A surface Ru atom (bonded to 9 Ru, and to O of the adsorbate; level with the adsorbate-free surface's top heavy atom; one of 3 alike) beside the adsorbed product of the step Cu(acac)2 → Cu(acac)* + acac* on bare Ru(0001) surface (adsorbed at an areal density of 0.99/nm²) was studied in PBEsol ΔSCF on r2SCAN+rVV10 geometries (remark: its lab check passed, but had no case like this; the product may have lower forms), where its BE(Ru 3d5/2) relative to the Fermi edge with single-line experimental calibration equals 279.92 eV and its Ru 3d5/2 core-level shift with respect to the substrate line equals -0.07 eV.